DFT results

r2SCAN+D3(BJ) gives the (100) surface of SrZn2AlSi (I4mm) (8.5 Å film) a work function of 3.56 eV. r2SCAN+D3(BJ) gives a neutral vacant S site (site 6 of 7) in Mg4 S7 Se1 Zn4 (#6) (32-atom cell, from the pure elements) (remark: doubtful: it includes the strain energy of another functional's geometry) a defect formation energy of 4.73 eV.